Cu-Li-Al compound Cu₄LiAl (C2/m) | PBEsol | mean distance from the Li site to its 12 nearest neighbours: 2.562 Å
Li5Al2 (C2/c) | r2SCAN | mean distance from the Li site to its 12 nearest neighbours: 2.898 Å